Simulation summary

WMoS$_{3}$Se [C2/m], atomically thin sheet, N = 3 layers by DFT-LDA (remark: doubtful) -> ionization energy 5.27 eV